Simulation summary

wurtzite AlN, B substitutional on Al complexed with a N vacancy, in the q = -1 charge state / r2SCAN / avg. Bader charge (2 Al sites, 3.6 Å from defect center) 2.40 e / Q_Al (Bader, single atom at r = 3.9 Å from the defect centre) 2.40 e / Q_Al (Bader, single atom at r = 4.2 Å from the defect centre) 2.40 e / Q_N (Bader, single atom at r = 4.7 Å from the defect centre) -2.40 e / Q_N (Bader, single atom at r = 5.5 Å from the defect centre) -2.40 e